First-principles data

r²SCAN gives V6P2N (C2/m) an EFG tensor eigenvalue Vzz for P of -1.95 ×10²¹ V/m², an EFG asymmetry parameter η at the P site of 0.83, an EFG tensor eigenvalue Vzz for N of -0.50 ×10²¹ V/m², an EFG asymmetry parameter η at the N site of 0.71, a modulus of the nitrogen nuclear quadrupole coupling e²Qq/h of 0.246 MHz and a highest nuclear quadrupole resonance frequency of nitrogen of 0.228 MHz.

r²SCAN gives Ba3YbTa2O9 (P-3m1) an EFG tensor eigenvalue Vzz for Ta of 3.53 ×10²¹ V/m², an EFG asymmetry parameter η at the Ta site of 0.00, a modulus of the tantalum nuclear quadrupole coupling e²Qq/h of 271 MHz and a highest nuclear quadrupole resonance frequency of tantalum of 58.0 MHz.

r²SCAN gives ScFeC (C2/m) an EFG tensor eigenvalue Vzz for C of 0.92 ×10²¹ V/m² and an EFG asymmetry parameter η at the C site of 0.10.

r²SCAN+U gives Li2Ni3F8 (C2/m) an EFG tensor eigenvalue Vzz for Li of 0.054 ×10²¹ V/m², an EFG asymmetry parameter η at the Li site of 0.31, a modulus of the lithium nuclear quadrupole coupling e²Qq/h of 0.053 MHz and a highest nuclear quadrupole resonance frequency of lithium of 0.027 MHz.

r²SCAN predicts that Pd7InGe2 (I4/mmm) has an EFG tensor eigenvalue Vzz for In of -0.87 ×10²¹ V/m², an EFG asymmetry parameter η at the In site of 0.00, a modulus of the indium nuclear quadrupole coupling e²Qq/h of 16.3 MHz, a highest nuclear quadrupole resonance frequency of indium of 2.72 MHz, an EFG tensor eigenvalue Vzz for Ge of -0.50 ×10²¹ V/m² and an EFG asymmetry parameter η at the Ge site of 0.00.

r²SCAN+rVV10 gives PbGd2I2 (P-3m1) an EFG tensor eigenvalue Vzz for I of -2.80 ×10²¹ V/m², an EFG asymmetry parameter η at the I site of 0.00, a modulus of the iodine nuclear quadrupole coupling e²Qq/h of 46.6 MHz and a highest nuclear quadrupole resonance frequency of iodine of 14.0 MHz.

r²SCAN predicts that CaGe(PO4)2 (C2/m) has an EFG tensor eigenvalue Vzz for Ca of -3.90 ×10²¹ V/m², an EFG asymmetry parameter η at the Ca site of 0.72, a modulus of the calcium nuclear quadrupole coupling e²Qq/h of 3.84 MHz, a highest nuclear quadrupole resonance frequency of calcium of 0.778 MHz, an EFG tensor eigenvalue Vzz for Ge of -5.04 ×10²¹ V/m² and an EFG asymmetry parameter η at the Ge site of 0.25.

r²SCAN gives Ca2Au2Sn3 (C2/m) an EFG tensor eigenvalue Vzz for Ca of 1.23 ×10²¹ V/m², an EFG asymmetry parameter η at the Ca site of 0.25, a modulus of the calcium nuclear quadrupole coupling e²Qq/h of 1.22 MHz and a highest nuclear quadrupole resonance frequency of calcium of 0.259 MHz.

r²SCAN gives LiBaAgGeS4 (I-4) an EFG tensor eigenvalue Vzz for Li of 0.163 ×10²¹ V/m², an EFG asymmetry parameter η at the Li site of 0.00, a modulus of the lithium nuclear quadrupole coupling e²Qq/h of 0.158 MHz, a highest nuclear quadrupole resonance frequency of lithium of 0.079 MHz, an EFG tensor eigenvalue Vzz for Ag of 12.1 ×10²¹ V/m² and an EFG asymmetry parameter η at the Ag site of 0.00.

r²SCAN gives Ca2Pd4Ge3Si (P-4m2) an EFG tensor eigenvalue Vzz for Ca of 0.63 ×10²¹ V/m², an EFG asymmetry parameter η at the Ca site of 0.27, a modulus of the calcium nuclear quadrupole coupling e²Qq/h of 0.619 MHz, a highest nuclear quadrupole resonance frequency of calcium of 0.132 MHz, an EFG tensor eigenvalue Vzz for Si of -3.60 ×10²¹ V/m² and an EFG asymmetry parameter η at the Si site of 0.00.

r²SCAN predicts that Sr2Rh4ZnGe3 (P-4m2) has an EFG tensor eigenvalue Vzz for Sr of -0.80 ×10²¹ V/m², an EFG asymmetry parameter η at the Sr site of 0.66, a modulus of the strontium nuclear quadrupole coupling e²Qq/h of 5.89 MHz, a highest nuclear quadrupole resonance frequency of strontium of 0.947 MHz, an EFG tensor eigenvalue Vzz for Zn of 1.49 ×10²¹ V/m² and an EFG asymmetry parameter η at the Zn site of 0.00.

r²SCAN gives NaCaBeF5 (C2/c) an EFG tensor eigenvalue Vzz for Na of -1.89 ×10²¹ V/m², an EFG asymmetry parameter η at the Na site of 0.93, a modulus of the sodium nuclear quadrupole coupling e²Qq/h of 4.75 MHz, a highest nuclear quadrupole resonance frequency of sodium of 2.70 MHz, an EFG tensor eigenvalue Vzz for Ca of -3.91 ×10²¹ V/m² and an EFG asymmetry parameter η at the Ca site of 0.31.

r²SCAN+rVV10 gives C3H4CdIN3S (P21/c) an EFG tensor eigenvalue Vzz for I of 43.2 ×10²¹ V/m², an EFG asymmetry parameter η at the I site of 0.06, a modulus of the iodine nuclear quadrupole coupling e²Qq/h of 718 MHz and a highest nuclear quadrupole resonance frequency of iodine of 215 MHz.

r²SCAN predicts that VRh3Ga2 (P4/mmm) has an EFG tensor eigenvalue Vzz for V of 0.93 ×10²¹ V/m², an EFG asymmetry parameter η at the V site of 0.18, a modulus of the vanadium nuclear quadrupole coupling e²Qq/h of 1.17 MHz, a highest nuclear quadrupole resonance frequency of vanadium of 0.250 MHz, an EFG tensor eigenvalue Vzz for Ga of -2.03 ×10²¹ V/m² and an EFG asymmetry parameter η at the Ga site of 0.02.

r²SCAN gives LaMg2Sn2 (P4/mmm) an EFG tensor eigenvalue Vzz for La of 4.05 ×10²¹ V/m², an EFG asymmetry parameter η at the La site of 0.00, a modulus of the lanthanum nuclear quadrupole coupling e²Qq/h of 20.2 MHz, a highest nuclear quadrupole resonance frequency of lanthanum of 4.32 MHz, an EFG tensor eigenvalue Vzz for Mg of 0.60 ×10²¹ V/m² and an EFG asymmetry parameter η at the Mg site of 0.32.

r²SCAN predicts that Sc2NiPd5 (Pbam) has an EFG tensor eigenvalue Vzz for Sc of -0.16 ×10²¹ V/m², an EFG asymmetry parameter η at the Sc site of 0.13, a modulus of the scandium nuclear quadrupole coupling e²Qq/h of 0.831 MHz, a highest nuclear quadrupole resonance frequency of scandium of 0.178 MHz, an EFG tensor eigenvalue Vzz for Ni of -4.66 ×10²¹ V/m² and an EFG asymmetry parameter η at the Ni site of 0.39.